{"compound": "α-quartz SiO2(0001) surface with a geminal silanol density of 9.7 nm⁻²", "system": "ordered monolayer of the silanetriol C6H7F9O3Si (O-H* + R-Si(OH)3 → O-Si(OH)2R* + H2O, R = 1H,1H,2H,2H-perfluorohexyl), surface density 3.25 molecules per nm², 2 in each cell", "method": "rev-vdW-DF2", "remark": "this kind of calculation missed its lab check; such changes were mostly too negative; the silanes aren't cross-linked", "change in work function on coating (the step in the vacuum level, with no band bending) [eV]": 1.03}
{"compound": "diamond (carbon)", "system": "Cl on a lattice site, global-minimum configuration found for each charge state", "method": "HSE06", "relaxation volume (charge -1, Fermi level at the valence band top) [Å³]": 12.1, "relaxation volume (charge -1, Fermi level at the conduction band bottom) [Å³]": 11.3, "slope of the formation energy with tensile biaxial strain in the (001) plane (charge -1, Fermi level at the valence band top, minimum over orientations) [meV/%]": -781, "slope of the formation energy with tensile biaxial strain in the (001) plane (charge -1, Fermi level at the valence band top, maximum over orientations) [meV/%]": -549, "slope of the formation energy with tensile strain under uniaxial stress along [110] (charge -1, Fermi level at the valence band top, minimum over orientations) [meV/%]": -595, "slope of the formation energy with tensile strain under uniaxial stress along [110] (charge -1, Fermi level at the valence band top, maximum over orientations) [meV/%]": -178}